Computed values

Ti4NbN4 [I4/m] by DFT (r2SCAN) → bulk modulus 264 GPa
cubic Rb<sub>2</sub>LiDyBr<sub>6</sub> [Fm-3m] by r2SCAN+rVV10 → bulk modulus 23 GPa
Fe3Co4Ge2 [P-3m1] by DFT (r2SCAN) → bulk modulus 202 GPa
Zr6C2N [P42/mnm] by r2SCAN+rVV10 → bulk modulus 170 GPa
monoclinic Ba<sub>3</sub>Zn<sub>2</sub>Ga [C2/c] by DFT (r2SCAN) → bulk modulus 25 GPa
orthorhombic Ru<sub>63</sub>Cu [Fmm2] by DFT (r2SCAN) → bulk modulus 336 GPa
SrIF [P4/nmm] by r2SCAN+rVV10 → bulk modulus 25 GPa
orthorhombic Hf<sub>2</sub>ZnAl<sub>5</sub> [Pbam] by DFT (r2SCAN) → bulk modulus 115 GPa
CuCd2GaTe4 [I-42m] by r2SCAN+rVV10 → bulk modulus 49 GPa
trigonal PdTiTe<sub>2</sub> [P-3m1] by r2SCAN+rVV10 → bulk modulus 91 GPa
Ba2HgO3 [R-3m] by DFT (r2SCAN) → bulk modulus 61 GPa
Sr8AuBi5 [I-4] by r2SCAN+rVV10 → bulk modulus 32 GPa